Simulation summary

At the LAK level, Hf5ZrCO2 in Cm (remark: doubtful: it includes the strain energy of another functional's geometry) shows an energy relative to the composition-weighted average of Zr6CO2 and Hf6CO2 in their P-31m forms of 0.307 meV/atom.